Computed values

## antipolar orthorhombic ZrO2 (Pbca) with Al substituting 12.5% of cation sites and 3.12% compensating O-site vacancies, dopants ordered plane by plane into adjacent cation planes perpendicular to the polar phase's c axis, fully relaxed Zr28Al4O62 supercell
r²SCAN+rVV10 results
volume per cation: 32.75 Å3

## In_Hf point defect close to the interface of amorphous HfO2 on amorphous InGaZn4O7, a-HfO2 side, 6.0 Å from interface 2, site with 6 O nearest neighbors
HISS results
remark: one site in one model; involves a charge at which the stack's own anions bond to each other; the same calculation in HSE06 missed its lab check
ε(+1/-1) − E_VBM, a-InGaZn4O7: 2.16 eV

## B1-phase ZnO with Na occupying 4.17% and Al occupying 4.17% of cation sites, zero stress, one Zn44Na2Al2O48 special quasirandom structure (SQS)
r²SCAN+rVV10 results
ECN(Zn): 5.9
mean bond length at Zn sites: 2.123 Å
ECN(Al): 6.0
mean bond length at Al sites: 1.950 Å
ECN(Na): 6.0
mean bond length at Na sites: 2.250 Å

## an O vacancy with added H and OH near the interface of GeO2 on Ge(001), 0.4 Å into the amorphous GeO2 from interface 1
HISS results
remark: one site in one model; a lower structure may be missing; not checked against measurements
binding energy (positive if bound) relative to a free H atom and a free OH radical (charge +2 before and after): 6.50 eV
binding energy (positive if bound) relative to a free H atom and a free OH radical (charge +1 before and after): 5.23 eV
binding energy (positive if bound) relative to a free H atom and a free OH radical (charge 0 before and after): 6.07 eV
binding energy (positive if bound) relative to a free H atom and a free OH radical (Fermi level at the VBM of Ge): 6.22 eV
binding energy (positive if bound) relative to a free H atom and a free OH radical (Fermi level at mid-gap of Ge): 6.07 eV
binding energy (positive if bound) relative to a free H atom and a free OH radical (Fermi level at the CBM of Ge): 6.07 eV

## a free-standing (001) film of 8 cation layers cut from polar orthorhombic (Pca21) Hf0.5Zr0.5O2, polar axis c, Hf and Zr in alternate planes, with 2 H2O taken up on each face per 26 Å² cell, faces named by its polarization as cut
HSE06 on r²SCAN+rVV10 geometries results
remark: the same calculation in r2SCAN+rVV10 missed its lab check; the film left that phase as it relaxed, and what it became depends on the search; rough, as the bare film leaves this phase
adsorption energy per H2O relative to the bare film (negative if favorable): -1.210 eV

## bixbyite In2O3, Ge_In–Zn_In center, charge +1, spin 1/2, on the In site with 6 O at a mean 2.18 Å and the In site with 6 O at a mean 2.19 Å, about C1 symmetry, nucleus: O with 1 Zn at 2.04 Å and 3 In at 2.24 to 2.27 Å, 2.61 Å from the atom with the most spin
r²SCAN on HSE06 geometries results
remark: a lower, rearranged state exists; in a test radical the isotropic part was over 25% off the all-electron value
a_iso(¹⁷O): -46.0 MHz
axial component of the ¹⁷O hyperfine tensor, (A∥ − A_iso)/2: -36.3 MHz

## additional N atom in a-Ru80P20, avg. over cells, w/o tunneling
r²SCAN + harmonic transition-state theory results
remark: not checked against measurements; for H in metallic glasses such barriers are mostly above the measured ones; a learned potential made the glass; may be off by several orders of magnitude
log₁₀ D (D in m²/s) at 25 °C: -29.0
log₁₀ D (D in m²/s) at 100 °C: -24.5
log₁₀ D (D in m²/s) at 400 °C: -16.6

## amorphous Si3N4 with 4.3 NH2 and 4.3 NH per nm², reaction N-H* + InMe3 → N-InMe2* + CH4 (first ligand exchange), calculated in a cell of 1.16 square nanometers
HSE06-D3(BJ)//r²SCAN+rVV10 results
remark: r2SCAN+rVV10 missed its lab check on barriers; its edge-sharing tetrahedra may be unusually reactive; one patch of a glass that a learned potential made
energy barrier relative to the adsorbed reactants: 1.25 eV
energy of the transition state with respect to the infinitely separated reactants: -0.15 eV
back-reaction barrier from the surface-bound products: 1.66 eV
overall energy barrier including desorption (largest rise from any state to a subsequent one): 1.25 eV

## Cu2Al3 [No. 164], freestanding NW (wire axis ∥ [0001], D = 0.61 nm), 10 atoms/cell, cell formula Al6Cu4, 300 K, I ∥ wire axis
PBEsol on rescaled r²SCAN geometries results
remark: not checked against measurements; partly reconstructed from the ideal cut
ballistic conductance for a Fermi level shift of -0.2 eV: 3.71 G₀
ballistic conductance for a Fermi level shift of -0.1 eV: 1.17 G₀
ballistic conductance for a Fermi level shift of +0.1 eV: 0.484 G₀
ballistic conductance for a Fermi level shift of +0.2 eV: 2.61 G₀

## fluorine-terminated m-HfO2(-111) with a F surface density of 18.3 nm⁻², ligand transfer F* + CH3COOH → CH3COO* + HF, which hands CH3COO to a top Hf atom (originally bonded to 5 F and 3 O), simulation cell with a 1.31 nm² cross-section parallel to the surface
rev-vdW-DF2//r²SCAN+rVV10 results
remark: r2SCAN+rVV10 missed its lab check on barriers; a lower path may exist; other bonds change too; the saddle may be that of another motion; the starting site has a lower form; the surface is metastable, as it has a lower form
activation barrier relative to the adsorbed state: 1.72 eV
ETS relative to the separated reactants: 0.48 eV
energy barrier of the back reaction from the adsorbed products: 0.84 eV

## Cu occupying Al sites at a symmetric tilt boundary in CsCl-type NiAl (Σ = 5, boundary plane (210), tilt axis [001]), GB solute coverage = 2.73 atoms nm⁻²
r²SCAN results
smallest distance between an copper atom and any nickel atom: 2.50 Å
smallest distance between an copper atom and any aluminum atom: 2.74 Å
Bader charge qB of the Cu impurity: -0.18 e
Δδn (normal expansion, relative to clean GB): -0.04 Å

## hydroxyl-covered (0001) facet of hexagonal-phase La2O3 (10.0 OH/nm²), band of the O-H stretch of OH bonded to three La (7 modes per cell), cell covering 1.2 square nanometres
GGA-PBEsol results
remark: not checked against measurements; one of several forms of this termination; rough, from few k-points
sum of the two in-plane components of the infrared intensity per cell: 46 km/mol

## wurtzite AlN [No. 186], S_N–Zn_Al center, charge +1, spin 1/2, about Cs symmetry, nucleus: Al with 4 N at 1.89 to 1.91 Å, 1.91 Å from the atom with the most spin
PBEsol on HSE06 geometries results
aluminum-27 nuclear quadrupole coupling eQV_zz/h: 2.71 MHz
atomic spin population (Voronoi partitioning): 0.000 electrons

## reaction Si2H6* → SiH3SiH2* + H* on Si-terminated IrSi(011) (axes b < a < c) precovered with 5.1 F per nm², 1.57 nm² of surface per periodic cell
harmonic transition-state theory on r²SCAN+rVV10//rev-vdW-DF2 results
remark: the same calculation in rev-vdW-DF2 missed its lab check on clean surfaces' barriers; an adsorbed state may be short-lived; it may split as it lands
200 °C forward rate constant, log10(k/s⁻¹): 11.5
300 °C forward rate constant, log10(k/s⁻¹): 11.6
400 °C forward rate constant, log10(k/s⁻¹): 11.7

## non-crystalline Ga-Zn oxide of metal composition Ga:Zn = 1:2, O atom (bonded to 1 Ga and 2 Zn; 3.53 Å from the defect) at an O vacancy (charge +2; the missing O was bonded to 4 Zn; nearest metals Zn at 2.2 Å, Zn at 2.6 Å, Zn at 2.8 Å, Ga at 3.1 Å and Zn at 3.3 Å)
LAK on r²SCAN geometries results
remark: such values missed their lab check; a learned potential made the glass; includes a lasting rearrangement of the glass
electric quadrupole coupling constant C_Q of the O-17 nucleus: 4.23 MHz

## (CH3)2NNH2* → CH3N(CH2)NH2* + H* step on iridium(111) carrying 2.5 preadsorbed N,N'-dimethylacetamidinate (Me-amd) ligands per nm², 1.61 nm² cell, Me-amd: N,N'-dimethylacetamidinate
rev-vdW-DF2 results
remark: this method missed its lab check on clean surfaces' barriers; the clean surface's cell may differ in width
difference in gas-referenced transition-state energy between the covered and clean surfaces (covered − clean): 0.83 eV

## Co(0001) with a terrace F density of 1.2 per nm², etch step *CoF + *F → CoF2(g) (the Co is an adatom, and takes F from the terrace), simulation cell with a 0.84 nm² cross-section parallel to the surface
r²SCAN+rVV10 results
remark: not checked against measurements; the initial surface has a lower form; the product is barely a minimum
surface reaction energy before product desorption: 0.24 eV

## an O vacancy holding one H in amorphous In-W-Zn oxide (In:W:Zn = 3:1:2)
DD-PBE0 results
remark: a learned potential made the glass; not checked against measurements
σ over sites of the lowest single-hop barrier for metal-bonded H to hydroxyl, charge +1: 0.22 eV
site-to-site standard deviation of the lowest H hopping barrier, metal-to-metal hops, q = +1: 0.39 eV

## wurtzite ZnO [No. 186], Mn_Zn, q = +1, S = 4/2, without phonon–carrier scattering, n_def = 1×10²⁰ cm⁻³
HSE06 (partly with r²SCAN force constants) + T-matrix and Boltzmann transport results
remark: the same calculation in r2SCAN missed its lab check on dopants that give free carriers; the defect's scattering is probably a little low; leaves out scattering by the defect's spin or reorientation; from a small supercell, whose images affect the defect strongly; the longest shear waves are probably too slow
average inverse phonon lifetime due to defects at 0.5 THz: 0.094 ns⁻¹
average inverse phonon lifetime due to defects at 1 THz: 1.1 ns⁻¹

## α-cristobalite SiO2(101) with 4.9 single silanols per nm², band of the Mg-O stretch of OH2 bonded to Mg (one mode per cell) at the reacting site before the step Mg-O-H* + HfCl4 → Mg-O-HfCl3* + HCl (earlier: MgCp2 binds at O-H and loses Cp as CpH, then H2O replaces the grafted group's Cp with OH, releasing CpH), 1.6 nm² cell
GGA-PBEsol results
remark: such values missed their lab check in r2SCAN+rVV10; other bonds also changed, which the equation doesn't show; less sure, as it couples to atoms that were held
harmonic vibrational frequency: 439 1/cm

## H3PO4 attack on a WO2(OH)-OWO2OH cluster representing WO3 with W–O bond rupture in aqueous medium, 6 additional explicit waters, etchant concentration 1 mol/L, via initial coordination of the entering group to the metal
PBE0-D3(BJ)/SMD//B3LYP-D4 results
remark: this method missed its lab check; includes the metal's uptake of water; the metal may hold too few waters; forms with a further bridge, which can be much lower, were left out
Gibbs free energy of association of the separated reactants into the reactant complex at 25 °C: -37.8 kJ mol⁻¹
ΔG‡(TS1) vs. separated reactants (W–O formation, 25 °C): -18.7 kJ mol⁻¹
relative Gibbs energy ΔG of the intermediate (bond uncleaved, incoming non-water group bound to the metal, 25 °C, separated reactants as zero): -40.6 kJ mol⁻¹
ΔG(separated reactants → product complex) at 25 °C: -31.0 kJ mol⁻¹

## non-crystalline In-Zn oxide of metal composition In:Zn = 1:2, O atom (neighbours Zn at 2.02 Å (which has 4 O), In at 2.12 Å (5 O), Zn at 2.16 Å (5 O), In at 2.19 Å (4 O); 2.85 Å from the defect) at an O vacancy (charge 0; the missing O was bonded to 2 In and 1 Zn; nearest metals Zn at 1.6 Å, In at 1.7 Å, In at 1.8 Å, In at 3.3 Å and Zn at 3.6 Å)
r²SCAN with a full core hole results
remark: such values missed their lab check; a learned potential made the glass
O K-edge onset energy relative to that of the same atom in the defect-free cell: -0.35 eV
shift of the intensity-weighted mean energy of the O K-edge absorption vs. the same atom with the defect absent: -0.07 eV

## O vacancy with added H near the amorphous SiO2/amorphous InGaZnO4 interface, at a depth of 3.1 Å in amorphous InGaZnO4 from interface 2
HISS results
remark: one site in one model; shallow levels aren't counted; the passivant doesn't stay bonded at the defect; its depth differs with its charge
lowest-formation-energy charge state with the Fermi level at the valence band edge of amorphous InGaZnO4: 3 e
stable defect charge for the Fermi level at the bottom of the conduction band of amorphous InGaZnO4: 1 e

## wurtzite ZnO with Na on 8.33% of the cation sites and B on 8.33% of the cation sites, stress-free, one quasi-random Zn40Na4B4O48 cell
LDA results
remark: not checked against measurements
kt^2: 11.3 %